Calculated properties

Within DFT-PBEsol, Ga2In3P3SbAs (Pm) (remark: doubtful: it includes the strain energy of another functional's geometry) is found to have a ΔH_mix relative to In3Ga2P3As2 (Cm) and In3Ga2P3Sb2 (Cm) of 1.640 meV per atom.